Simulation summary

| Compound | System | Method | Remark | net Rh loading per cycle at T = 100 °C [atoms/nm²] |
|---|---|---|---|---|
| thermal ALD of Rh on the Rh(211) surface from alternating pulses of [RhCl(CO)₂]2 and B₂H₆ | doses: 10 Pa for 2 s then 100 Pa for 10 s, with 5 s purges | a mean-field microkinetic model on r²SCAN+rVV10//rev-vdW-DF2 (worse than guessing on published processes) | this model missed its lab check; every site acts as a step edge in the model; the model has no sink for the precursor's carbon, so any that stays limits growth; saturation is unsure, as dense layers rebuild the surface; the slab's lower magnetic state isn't used; self-limited growth, with solid Rh5B4 favoured | 6.9 |